First-principles data

Compound  Case  Method  Remark  Result
(10-10) surface of AlN with one NH<sub>2</sub> group bound to each outermost aluminum atom and one hydrogen atom to each outermost nitrogen atom  C atom (bonded to 3 H and Al; C-Al 1.97 Å) of intact adsorbed AlMe2Cl, surface concentration Γ = 1.08 nm⁻²  r2SCAN ΔSCF on r2SCAN+rVV10 geometries  its lab check passed, but had no case like this  E<sub>B</sub>(C 1s) (adsorbate-free surface E<sub>vac</sub> = 0, calibrated to one experimental line) 287.60 eV
am-HfO<sub>2</sub> with a surface OH concentration of 6.7 per nm²  C atom (bonded to 3 H and N; one of 6 alike) of intact adsorbed Al(NMe2)3, surface concentration Γ = 0.84 nm⁻²  HSE06 ΔSCF on r2SCAN+rVV10 geometries  its lab check passed, but had no case like this; one small patch, and a learned potential made the glass; at best metastable, as a reacted form is lower  E<sub>B</sub>(C 1s) (adsorbate-free surface E<sub>vac</sub> = 0, calibrated to one experimental line) 290.01 eV
adsorbate-free Pt(111)  C atom (in C3H9Si; bonded to 3 H and Si; one of 3 alike) of reacted SiHMe3 (split into C3H9Si (on Pt) and H (on Pt)), surface concentration Γ = 0.94 nm⁻²  r2SCAN ΔSCF on r2SCAN+rVV10 geometries  its lab check passed, but had no case like this; other products may be lower  binding energy of the C 1s photoemission line (zero at the Fermi level, calibrated using one measured line) 282.98 eV
bare RuAl(110) surface  C atom (bonded to H and 2 C, and to Ru of the surface; one of 3 alike) of intact adsorbed Pt(MeCp)Me3, surface concentration Γ = 1.00 nm⁻²  r2SCAN ΔSCF on r2SCAN+rVV10 geometries  its lab check passed, but had no case like this; partly dissociated, with a bond stretched by over 18%; at best metastable, as a reacted form is lower  binding energy of the C 1s photoemission line (zero at the Fermi level, calibrated using one measured line) 283.81 eV